Computed values

We ran r²SCAN on MgNbCuNi (#216) and found that its D(E) averaged from about 0.2 eV below to about 0.2 eV above E_F is 0.453 states/eV per atom, its average electron speed at the Fermi level is 2.887 10⁵ m/s, its direction-averaged Drude plasma frequency is 2.570 eV and its product of resistivity and electron mean free path, averaged over directions is 24.19 10⁻¹⁶ Ω m².